formula & case & theory & remark & length of the newly formed Sn-O bond in the product [angstrom] \\
\hline
a-InGaZnO$_4$ with 6.9 OH/nm² & reaction O-Sn(OMe)3* + H2O → O-Sn(OH)(OMe)2* + MeOH (co-reactant's ligand exchange; following O-H* + Sn(OMe)4 → O-Sn(OMe)3* + MeOH; the grafted Sn is bonded to one O and one OH of the surface), 1.16 nm² supercell & r2SCAN+rVV10 & one patch of a glass that a learned potential made & 2.09 \\
β-phase Ga$_2$O$_3$(010) surface after hydroxylation, with areal densities of 5.8 nm⁻² for terminal OH and 5.8 nm⁻² for bridging OH & reaction O-H* + SnBr4 → O-SnBr3* + HBr (first ligand exchange), 1.37 nm² supercell & r2SCAN+rVV10 & - & 1.96 \\